Simulation summary

G0W0 from r2SCAN predicts that orthorhombic LuYO3 (Pnma, #62) has a theoretical direct–fundamental quasiparticle gap difference (G₀W₀, electron–hole interaction neglected) of 0.00 eV.
G0W0 from r2SCAN gives hexagonal Ba4Ta2O9 (P63/m, #176) a theoretical direct–fundamental quasiparticle gap difference (G₀W₀, electron–hole interaction neglected) of 0.04 eV.
G0W0 from r2SCAN predicts that orthorhombic YAlGeO5 (Pbam, #55) has a theoretical direct–fundamental quasiparticle gap difference (G₀W₀, electron–hole interaction neglected) of 0.00 eV.
G0W0 from r2SCAN predicts that BaBi2O6 (P-31m) has a theoretical direct–fundamental quasiparticle gap difference (G₀W₀, electron–hole interaction neglected) of 0.06 eV.
G0W0 from r2SCAN predicts that orthorhombic MgCd2S3 (Cmc21, #36) has a theoretical direct–fundamental quasiparticle gap difference (G₀W₀, electron–hole interaction neglected) of 0.00 eV.
G0W0 from r2SCAN predicts that orthorhombic LaInO3 has a theoretical direct–fundamental quasiparticle gap difference (G₀W₀, electron–hole interaction neglected) of 0.00 eV.
G0W0 from r2SCAN predicts that TlHfF5 (P21/c) has a theoretical direct–fundamental quasiparticle gap difference (G₀W₀, electron–hole interaction neglected) of 0.08 eV.
G0W0 from r2SCAN predicts that orthorhombic MgCd2Se3 (Imm2, #44) has a theoretical direct–fundamental quasiparticle gap difference (G₀W₀, electron–hole interaction neglected) of 0.00 eV.
G0W0 from r2SCAN gives monoclinic Ga2O3 a theoretical direct–fundamental quasiparticle gap difference (G₀W₀, electron–hole interaction neglected) of 0.09 eV.
G0W0 from r2SCAN predicts that Ca2BeSi2O7 (P-421m) has a theoretical direct–fundamental quasiparticle gap difference (G₀W₀, electron–hole interaction neglected) of 0.30 eV.
G0W0 from r2SCAN predicts that rhombohedral HgCd2O3 (R-3m, #166) has a theoretical direct–fundamental quasiparticle gap difference (G₀W₀, electron–hole interaction neglected) of 0.16 eV.
G0W0 from r2SCAN predicts that trigonal YAlTeO6 (P-31c, #163) has a theoretical direct–fundamental quasiparticle gap difference (G₀W₀, electron–hole interaction neglected) of 0.11 eV.
G0W0 from r2SCAN gives rhombohedral SrAl2As2O7 (R32, #155) a theoretical direct–fundamental quasiparticle gap difference (G₀W₀, electron–hole interaction neglected) of 0.06 eV.
G0W0 from r2SCAN gives rhombohedral CdInSbTe (R3m, #160) a theoretical direct–fundamental quasiparticle gap difference (G₀W₀, electron–hole interaction neglected) of 0.00 eV.
G0W0 from r2SCAN predicts that pyrochlore La2Hf2O7 has a theoretical direct–fundamental quasiparticle gap difference (G₀W₀, electron–hole interaction neglected) of 0.00 eV.
G0W0 from r2SCAN predicts that rhombohedral CaZrN2 (R-3m, #166) has a theoretical direct–fundamental quasiparticle gap difference (G₀W₀, electron–hole interaction neglected) of 0.70 eV.
G0W0 from r2SCAN gives rhombohedral MgPtO3 (R-3, #148) a theoretical direct–fundamental quasiparticle gap difference (G₀W₀, electron–hole interaction neglected) of 0.11 eV.
G0W0 from r2SCAN predicts that rhombohedral Ba3Mo2O9 (R-3c, #167) has a theoretical direct–fundamental quasiparticle gap difference (G₀W₀, electron–hole interaction neglected) of 0.04 eV.
G0W0 from r2SCAN predicts that BaSb2B2O7 (R32) has a theoretical direct–fundamental quasiparticle gap difference (G₀W₀, electron–hole interaction neglected) of 0.56 eV.
G0W0 from r2SCAN gives beta-HfMo2O8 (C2/c) a theoretical direct–fundamental quasiparticle gap difference (G₀W₀, electron–hole interaction neglected) of 0.10 eV.
G0W0 from r2SCAN gives inverse spinel Zn2SnO4 (Imma, #74) a theoretical direct–fundamental quasiparticle gap difference (G₀W₀, electron–hole interaction neglected) of 0.03 eV.
G0W0 from r2SCAN gives rhombohedral As2Te2Se (R-3m, #166) a theoretical direct–fundamental quasiparticle gap difference (G₀W₀, electron–hole interaction neglected) of 0.00 eV.
G0W0 from r2SCAN predicts that triclinic Cs2Li2TiO4 (P-1, #2) has a theoretical direct–fundamental quasiparticle gap difference (G₀W₀, electron–hole interaction neglected) of 0.12 eV.
G0W0 from r2SCAN gives tetragonal Ag2ZnSnTe4 (I-4, #82) a theoretical direct–fundamental quasiparticle gap difference (G₀W₀, electron–hole interaction neglected) of 0.00 eV.